Simulation summary

Q: What does PBEsol on r2SCAN geometries give for indium impurity atoms dissolved in IrO$_2$ (P4$_2$/mnm) (rich limits from the elemental reference phases or the onset of spontaneous vacancy formation, neglecting secondary compound phases) (remark: the same calculation in r2SCAN missed its lab check)?
A: The equilibrium activation energy Q for diffusion via Ir vacancies in the Ir-rich limit, measured from its lowest-energy site is 7.58 eV and the activation energy for Ir-vacancy-mediated diffusion at equilibrium under O-rich conditions, referenced to the most stable site is 4.93 eV.